With r2SCAN+rVV10, we obtain for Br adsorbed on clean Al(100), coverage 12.6 nm⁻² (surface area of 1.27 nm² per cell) (remark: a rebuilt layer, which a real surface needn't reach; from a provisional projection) a mean Br-Al ICOHP for added Br bonded to 1 Al of -6.51 eV and a mean ICOBI per Br–Al bond, added Br with 1 Al neighbors of 0.91.